A Ga atom (bonded to 4 O; 2.91 Å from the defect) at interstitial H (charge -1; as H on metal; nearest metals Zn at 1.7 Å, In at 1.8 Å, Ga at 2.9 Å, Zn at 3.0 Å and In at 3.2 Å) in amorphous form of InGaZnO4 was studied in r²SCAN (remark: not checked against measurements; a learned potential made the glass; usually not the lowest form at this charge; includes a lasting rearrangement of the glass; without the cell's charged background, about 0.2 eV higher per unit of positive charge; with the core hole its sign may differ), where its Ga 1s BE shift (initial state only) vs. mean Ga BE of the defect-free film equals -0.02 eV and its defect-induced initial-state shift in the Ga 1s binding energy of the same atom equals -0.07 eV. A Ga atom (bonded to 3 O and 1 H; to 4 O without the defect; 1.87 Å from the defect) at an O vacancy holding one H (charge +1; as H on metal; the missing O was bonded to 2 Ga and 1 Zn; nearest metals Zn at 1.9 Å, Ga at 1.9 Å, Ga at 1.9 Å, Ga at 3.2 Å and Ga at 3.4 Å) in amorphous In-Ga-Zn oxide (In:Ga:Zn = 1:1:4) was studied in r²SCAN (remark: not checked against measurements; a learned potential made the glass; without the cell's charged background, about 0.2 eV higher per unit of positive charge; with the core hole its sign may differ), where its Ga 1s BE shift (initial state only) vs. mean Ga BE of the defect-free film equals 0.63 eV and its defect-induced initial-state shift in the Ga 1s binding energy of the same atom equals 0.80 eV.